DFT results

| Formula | Symmetry | Case | Functional | Result |
|---|---|---|---|---|
| tetragonal Al3 Cu4 Ta1 | P4/mmm | - | r²SCAN | formation energy from the elements -0.2 eV atom⁻¹ |
| tetragonal Ag3 Mg4 | I4/mmm | - | TPSS | electronic DOS in a window of about ±0.2 eV centered on the Fermi energy 0.275 states/eV per atom |
| tetragonal Cu1 Pd2 Zr1 | I4/mmm | -4.5% isotropic strain within the (110) plane | r²SCAN | ε⊥ (normal to the (110) plane) 4.724 % |
| tetragonal Ge1 O7 Sr3 Ti1 | I4mm | - | r2SCAN+rVV10 | atomic volume 12 Å^3/atom |